Computed values

According to PBE0, CoO<sub>32</sub>Y<sub>15</sub> [Cm] has a mean atomic volume of 12.6 Å3/atom.